CoRuScP<sub>2</sub> (I-4m2) was studied in DFT (r2SCAN), where its mean atomic volume equals 14 Å³/atom. Y<sub>2</sub>MgTe<sub>4</sub> (R-3m) was studied in BEEF-vdW, where its electron band mass equals 0.46 m₀. Sn<sub>8</sub>PdCu (C222) was studied in SevenNet-l3i5 (machine-learned potential), where its formation energy per atom equals -0.1 eV per atom. C49 hafnium disilicide (Cmcm) (at 16 GPa) was studied in hybrid DFT (HSE06), where its computed energy gap equals 0.0 eV. Experiment gives HfSi2 (Cmcm) at ambient pressure a band gap of 0 eV (metallic, no gap). Within hybrid DFT (HSE06), Au<sub>6</sub>PdHg (I4/mmm) is found to have a computed energy gap of 0.0 eV. ReTaS<sub>3</sub>Te (P3m1) was studied in r²SCAN+D3(BJ), where its frequency of the lowest Γ-point optical mode (negative values denote imaginary frequencies) equals 27.23 cm-1. In<sub>2</sub>La<sub>3</sub> (Immm) (under biaxial strain of -3.6% in the (010) plane) was studied in hybrid DFT (HSE06), where its frequency of the lowest Γ-point optical mode (negative values denote imaginary frequencies) equals -33.53 cm-1. Cu3BiSe4 (P-43m) was studied in PET-OMat-S (machine-learned potential), where its compression modulus equals 58 GPa. Within HISS, RuRh<sub>3</sub> (Pm-3m) (fixed Rh<sub>3</sub>Co cell) is found to have a frequency of the lowest Γ-point optical mode (negative values denote imaginary frequencies) of 161.0 cm-1. Within SOGGA, BeCd2ZnS4 (R3m) is found to have a formation energy per atom of -0.6 eV per atom. Within DFT (r2SCAN), Li<sub>2</sub>KSeCl (I4mm) is found to have a formation energy per atom of -1.7 eV per atom. Within DFT (LDA), chalcopyrite cadmium silicon diphosphide (under biaxial strain of +1% in the (100) plane) is found to have a strain energy E<sub>s</sub> of 1.436 meV atom⁻¹ and a ⟨σ<sub>∥</sub>⟩ (tension positive) of 1.187 GPa. AuAsTe<sub>4</sub> (C2/m) was studied in hybrid DFT (HSE06), where its D(E) averaged from about 0.2 eV below to about 0.2 eV above E<sub>F</sub> equals 0.468 states/eV per atom. Within DFT-PBEsol, CdAgCaSi<sub>2</sub> (I-4m2) is found to have a formation energy per atom of -0.3 eV per atom. Within hybrid DFT (HSE06), Cd<sub>3</sub>SSe<sub>2</sub> (P3m1) is found to have a mean atomic volume of 28 Å³/atom. Within HSE06+BSE, RbAu2PS4 (I222) is found to have a ground-state direct-exciton binding energy of 0.447 eV. Pt<sub>5</sub>Sr (P6/mmm) was studied in DFT-PBEsol (remark: doubtful), where its in-plane Drude plasma frequency equals 4.426 eV. SrMg2InGe (I4mm) was studied in DFT (r2SCAN), where its density equals 4.217 g/cm³, its nearest-neighbor distance averaged over all atoms equals 2.889 Å, its unit cell dimension a equals 4.577 Å, its lattice constant c equals 12.17 Å and its mean distance between the germanium site and the 5 closest atoms equals 2.763 Å. Within hybrid DFT (HSE06), AlGa<sub>2</sub>P<sub>2</sub>As (P-3m1) is found to have a D(E) averaged from about 0.2 eV below to about 0.2 eV above E<sub>F</sub> of 0.282 states/eV per atom. Within mBJ, ordered Mg<sub>0.125</sub>Cd<sub>0.25</sub>Zn<sub>0.625</sub>Se (P3m1) is found to have a direction-averaged hole mass m<sub>h</sub> (harmonic mean) of 0.687 m₀. ZnHfN2 (I-42d) was studied in WC, where its formation energy per atom equals -1.3 eV per atom. Within rev-vdW-DF2, ZnTi<sub>2</sub>Hf (P4/mmm) is found to have a formation energy per atom of -0.1 eV per atom. Within PET-OMat-S (machine-learned potential), Cd<sub>2</sub>Ir<sub>3</sub>Zr<sub>2</sub> (R-3m) is found to have a frequency of the lowest Γ-point optical mode (negative values denote imaginary frequencies) of 64.56 cm-1. AgAlSe<sub>2</sub> (silver aluminum diselenide) (P3m1) was studied in r²SCAN+D3(BJ), where its formation energy per atom equals -0.6 eV per atom.